DFT results

m-ZrO$_2$, interstitial Zr, charge +3, spin 1/2, about C1 symmetry, nucleus: Zr with 7 O at 2.03 to 2.38 Å and 1 Zr at 2.57 Å, part of the defect and with the most spin / HSE06 (remark: hardly checked against measurements for such a metal; much of the isotropic part may be the PAW potential's error; the isotropic part is numerically unsure by about 3 MHz; the orbital term is left out, and may be large; the isotropic part lacks core polarization) / A(⁹¹Zr) principal value (smallest in magnitude) 0.15 MHz / ⁹¹Zr hyperfine interaction tensor eigenvalue of second-largest magnitude 51.0 MHz / ⁹¹Zr principal hyperfine coupling constant of largest magnitude 61.9 MHz